Calculated properties

| compound | space group | theory | result |
|---|---|---|---|
| Rb3Ce2SnS6 | C2/m | r2SCAN+rVV10 | Fermi-level density of states g(E_F) in the presence of SOC 0.93 per eV per atom |
| PtBaAsO6 | P312, #149 | r2SCAN | Fermi-level density of states g(E_F) in the presence of SOC 0.13 per eV per atom |
| Ac2CuNiO6 | Fm-3m | r2SCAN+U | Fermi-level density of states g(E_F) in the presence of SOC 0.18 per eV per atom |
| Ti4NiIr3 | I4/mmm | r2SCAN | Fermi-level density of states g(E_F) in the presence of SOC 1.05 per eV per atom; cohesion energy calculated with SO coupling 6.08 eV per atom |